Computed values

Task: estimate the LDA result for beta-quartz germanium dioxide (pressure: 6 GPa).
Answer: dilatation ΔV/V -6.784 %

Q: What does PBE give for SnTiBa2O6 [P4/mmm] (pressure: 6 GPa)?
A: The dilatation ΔV/V is -3.644 %.

Task: estimate the r2SCAN result for NiCo2Si6 [P-3m1] (pressure: 8 GPa).
Answer: dilatation ΔV/V -3.744 %

Q: What does PBEsol give for KLiTe2 [P63/mmc] (at 3 GPa)?
A: The dilatation ΔV/V is -12.07 %.

Q: What does PBE+D3(BJ) give for WMoP2I2 [P-6m2] (at 4 GPa)?
A: The dilatation ΔV/V is -4.325 %.

Q: What does PBE+D3(BJ) give for Bi2STe2 [R3m] (pressure: 3 GPa)?
A: The dilatation ΔV/V is -5.871 %.

Q: What does PBEsol give for WTiO4 [I-4m2] (at 10 GPa)?
A: The dilatation ΔV/V is -5.035 %.

Q: What does PBE give for Li4SrCTe [R3m] (pressure: 9 GPa)?
A: The dilatation ΔV/V is -17.47 %.

Task: estimate the PBE result for HgPSe2 [R-3m] (pressure: 1.5 GPa).
Answer: dilatation ΔV/V -2.460 %

Q: What does PBE give for K5NBr2 [P4/mmm] (pressure: 2 GPa)?
A: The dilatation ΔV/V is -12.12 %.

Q: What does rev-vdW-DF2 give for GePbCSn [P3m1] (pressure: 4 GPa)?
A: The dilatation ΔV/V is -6.337 %.

Q: What does PBEsol give for PdFe2Ru [P4/mmm] (pressure: 8 GPa) (remark: doubtful)?
A: The dilatation ΔV/V is -3.777 %.

Q: What does PBE give for GeZn2PSb [P4mm] (pressure: 6 GPa)?
A: The dilatation ΔV/V is -9.989 %.

Task: estimate the PBEsol result for MnFeO3 [R3c] (at 3 GPa).
Answer: dilatation ΔV/V -1.331 %

Q: What does PBE give for Al3Pt2 [P-3m1] (pressure: 16 GPa)?
A: The dilatation ΔV/V is -8.221 %.

Task: estimate the PBE+D3(BJ) result for AgLuPF [R3m] (pressure: 4 GPa).
Answer: dilatation ΔV/V -3.834 %